| compound | method | result |
|---|---|---|
| gas-phase proton-transfer reaction AlH(CH3)2 + CH3SH → Al(CH3S)(CH3)2 + H2 | ωB97X-D3(BJ) | Al-H distance (reacting bond in the first reactant) 1.59 Å; Al-H Mayer bond order (reacting bond in the first reactant) 0.94; Hirshfeld charge on the Al in the first reactant 0.55 e; H-S distance (reacting bond in the second reactant) 1.34 Å; H-S Mayer bond order (reacting bond in the second reactant) 0.98 |
| abstraction AlH(CH3)2(g) + CF3(g) → Al(CH3)2(g) + CHF3(g) | ωB97X-D3(BJ) | Al-H distance (reacting bond in the first reactant) 1.59 Å; Al-H Mayer bond order (reacting bond in the first reactant) 0.94; Hirshfeld charge on the Al in the first reactant 0.55 e |